| compound | case | functional | remark | adsorption energy for molecular (undissociated) adsorption, negative if favourable [eV] |
|---|---|---|---|---|
| clean Cu(111) | bis(ethylcyclopentadienyl)ruthenium adsorbed on a full inhibitor layer of methanesulfonic acid (bound by MeSO3H → CH3SO3* + ½ H2; 5.4 per nm²), surface cell area 1.48 nm² | r²SCAN+rVV10 | not checked against measurements; the reference layer relaxed to a lower form | -0.66 |
| bare Ru(0001) | diethyl sulfide adsorbed, 1.01 nm² cell | rev-vdW-DF2//r²SCAN+rVV10 | this method missed its lab check on desorption | -2.12 |
| α-cristobalite SiO2(101) with a surface NH2 density of 4.9 nm⁻² | aniline adsorbed, surface cell area 1.63 nm² | HSE06-D3(BJ)//r²SCAN+rVV10 | not checked against measurements; the slab has a lower form; the surface is metastable, as it has a lower form | -0.78 |
| bare TiN(100) slab | tricarbonyl(trimethylenemethane)ruthenium adsorbed on a full inhibitor layer of benzotriazole (bound by benzotriazole → C6H4N3* + ½ H2; 5.0 per nm²), surface cell area 1.78 nm² | r²SCAN+rVV10 | not checked against measurements | -0.40 |
| beta-Si3N4 (0001) with 6.0 OH and 6.0 NH groups per nm² | bis(ethylcyclopentadienyl)ruthenium adsorbed on a full inhibitor layer of bis(dimethylamino)dimethylsilane (bound by SiMe2(NMe2)2 + H* → SiC4H12N* + C2H7N; 2.0 per nm²), less one molecule per cell,, surface cell area 1.50 nm² | rev-vdW-DF2//r²SCAN+rVV10 | not checked against measurements; the slab has a lower form | -1.06 |
| amorphous Al2O3 with 7.2×10¹⁴ OH/cm² | isopropoxodimethylaluminium adsorbed on a full inhibitor layer of (dimethylamino)trimethylsilane (bound by SiMe3(NMe2) + H* → SiC3H9* + C2H7N; 2.7 per nm²), less one molecule per cell,, surface cell area 1.11 nm² | ωB97M-V//r²SCAN+rVV10 | not checked against measurements; one patch of a glass that a learned potential made; the slab has a lower form | -2.44 |
| amorphous MoO3 with an OH density of 4.1 nm⁻², as a model of native Mo oxide | MoO2Cl2 adsorbed on a full inhibitor layer of acetylacetone (enol) (bound by Hacac + OH* → C5H7O2* + H2O; 4.1 per nm²), less one molecule per cell,, surface cell area 1.46 nm² | r²SCAN+rVV10 | not checked against measurements; it binds more strongly between the inhibitors; one patch of a glass that a learned potential made; the inhibitor has turned some surface atoms into loose molecules, and may etch | -0.60 |
| disordered RuO2 layer on Ru(0001), with 3.8 OH per nm² (a model of ruthenium's native oxide) | HfCl4 adsorbed on a full inhibitor layer of aniline (bound by aniline + OH* → C6H6N* + H2O; 3.8 per nm²), 1.57 nm² cell | rev-vdW-DF2//r²SCAN+rVV10 | not checked against measurements; its electronic state is in doubt; one patch of a glass that a learned potential made | -0.36 |
| clean W(110) | HfCl4 adsorbed on a full inhibitor layer of N,N-dimethylaniline (bound by PhNMe2 → C8H10N* + ½ H2; 2.0 per nm²), surface cell area 1.48 nm² | rev-vdW-DF2//r²SCAN+rVV10 | not checked against measurements | -0.86 |
| clean Mo(110) | MoO2Cl2 adsorbed on a full inhibitor layer of benzaldehyde (bound by benzaldehyde → C7H5O* + ½ H2; 2.0 per nm²), less one molecule per cell,, surface cell area 1.54 nm² | r²SCAN+rVV10 | not checked against measurements | -4.97 |
| Si(100)-(2×1), with one H on each dimer atom, carrying the product of Mo(CO)6 → Mo(CO)5* + CO | H2 adsorbed, surface cell area 1.18 nm² | optB88-vdW//r²SCAN+rVV10 | not checked against measurements | -0.10 |
| clean Pt(111) | MoCl5 adsorbed on a full inhibitor layer of bis(dimethylamino)dimethylsilane (bound by SiMe2(NMe2)2 → SiC6H17N2* + ½ H2; 1.2 per nm²), less one molecule per cell,, surface cell area 1.67 nm² | rev-vdW-DF2//r²SCAN+rVV10 | not checked against measurements; its electronic state is in doubt | -2.94 |